Compound; Space group; Case; Theory; Remark; Result
monoclinic Sc₃SbTe₂; C2/c; -; DFT (PBEsol); -; volume 24.5 A^3/atom
orthorhombic BaMgO₂; Pnma; -; rigid-ion Morse (force field); without LO-TO splitting; highest optical phonon frequency at Γ 694 cm-1
hexagonal MoPt₃Pd₃; P6₃/m; (0001) face, 9.0 Å film; vdW-DF3-opt2; -; E_vac − EF 5.51 eV
orthorhombic Ra₂AuO₃; Immm; (100) face, 7.7 Å film; DFT (r2SCAN); -; mean density of states in a window of roughly ±0.2 eV centred on EF 0.219 states/eV per atom
Sr2AuSb; P4/mmm; neutral Au interstitial, 32-atom cell; DFT (PBEsol); -; mean density of states in a window of roughly ±0.4 eV centred on EF 0.326 states/eV per atom
KHg4Bi3; P4/mmm; -; hybrid DFT (HSE06); -; calculated energy gap 0.00 eV
CuAu-ordered copper indium sulfide; P4̄m2; Te at the In position, 1 in 8; DFT (r2SCAN); -; energy of substitution 3.40 eV
orthorhombic Ba₇Al₄Ge₉; Fmm2; neutral vacancy on the Ge sublattice (site 2 of 5), 40-atom cell, from the pure elements; hybrid DFT (HSE06); doubtful: it includes the strain energy of another functional's geometry; defect formation energy 1.58 eV
Mo₄S₅Se₂Te; -; Cl at the Se position (site 2 of 2) in a sheet, 1 in 8; HSEsol; -; "calculated maximum bandgap in the neighbourhood of the Fermi energy 1.120 eV; calculated energy separation between the highest filled and lowest empty states 1.120 eV; total spin magnetic moment of the cell 1 μB; maximum spin magnetic moment on a single atom 0.678 μB"
rhombohedral Mg₄Pd₃; R3̄; neutral interstitial H, 28-atom cell, Pd-rich; r2SCAN+SOC; doubtful: it includes the strain energy of another functional's geometry; defect formation energy 0.04 eV
triclinic Sr₈In₂P; P1̄; neutral vacancy on the Sr sublattice (7-fold site), 33-atom cell; hybrid DFT (HSE06); -; mean density of states in a window of roughly ±0.4 eV centred on EF 0.698 states/eV per atom
monoclinic Rb₂Cd₂SSe₂; C2/m; (110) face, 12.2 Å film; r2SCAN+D3(BJ)-ATM; -; electron affinity χ 2.05 eV
CdZnSSe; Pm; (010) surface, 6.0 Å film; vdW-DF-cx; -; ionisation energy 5.91 eV
triclinic InAl₅P₂Sb₄; P1; neutral vacancy on the P sublattice (next to 3 Al and 1 In), 36-atom cell, from the pure elements; DFT (r2SCAN); doubtful; defect formation energy 3.23 eV
orthorhombic Ca₂Ga₂O₅; Ima2; S at the O position (6-fold site), 1 in 20; PBEsol+D3(BJ); doubtful: it includes the strain energy of another functional's geometry; energy of substitution 3.86 eV
tetragonal Fe₂PdPt₅; I4/mmm; -; DFT (LDA); not the ground state; B0 266 GPa
tetragonal V₆Ga₂C; I4/mmm; (101) face, 4.4 Å film; r2SCAN+SOC; -; mean density of states in a window of roughly ±0.2 eV centred on EF 1.227 states/eV per atom
hexagonal ThCd₂; P6/mmm; (112̄0) face, 12.5 Å film; r2SCAN+D3(BJ)-ATM; -; calculated energy gap 0.00 eV
monoclinic As₂OSeS; C2/m; -; SOGGA; doubtful: it includes the strain energy of another functional's geometry; mixing energy relative to As₂OS₂ and As₂OSe₂ in the C2/m structure 0.087 meV per atom
rhombohedral ScInSe₂; R3̄m; (112̄0) face, 3.9 Å film; MS2; -; ionisation energy 5.56 eV
trigonal Mg₆IrBi₂; P31m; Co at the Ir position, 1 in 6; r2SCAN+rVV10; doubtful; energy of substitution 1.58 eV
rhombohedral LiRuO₃; R3c; (112̄0) face, 7.5 Å film; MS-PBEl; doubtful: it includes the strain energy of another functional's geometry; E_surf 0.92 J/m^2
rhombohedral Sn₂HfSiO₆; R3; -; rMS-RPBEl; doubtful: it includes the strain energy of another functional's geometry; E_form -2.13 eV atom⁻¹
trigonal Pt₂Al₃; P3̄m1; Bi at the Pt position, 1 in 12; PET-OMat-S (machine-learned potential); -; energy of substitution 4.91 eV
cubic WMn₂Si; Fm3̄m; (110) face, 6.1 Å film; DFT (PBEsol); -; "mean density of states in a window of roughly ±0.2 eV centred on EF 0.977 states/eV per atom; spin polarization ratio near the Fermi energy -25.97 %; maximum spin magnetic moment on a single atom 1.181 μB"
monoclinic WMo₃ReS₁₀; Cm; -; r2SCAN+D3(BJ); -; average layer-to-layer distance 6.120 angstrom
rhombohedral Ga₄BAs₃Sb₂; R3m; -; DFT (PBEsol); -; volume 22.8 A^3/atom
orthorhombic Na₄Ag₂PSb; Amm2; neutral vacancy on the Sb sublattice, 32-atom cell, from the pure elements; DFT (r2SCAN); -; defect formation energy 2.85 eV
trigonal germanium ditelluride (GeTe₂); P3̄m1; -; DFT (LDA); -; volume 26.7 A^3/atom
HfCo4Al3; P4/mmm; neutral Al vacancy (site 3 of 3), 32-atom cell, from the pure elements; DFT (r2SCAN); doubtful; defect formation energy 3.94 eV
tetragonal ScMnGe; P4/nmm; (001) face, 6.7 Å film; DFT (r2SCAN); -; magnetic moment per atom 1.28 μB/atom
monoclinic SnPt₂O₆; C2/m; -; HISS+SOC; -; calculated energy gap 4.29 eV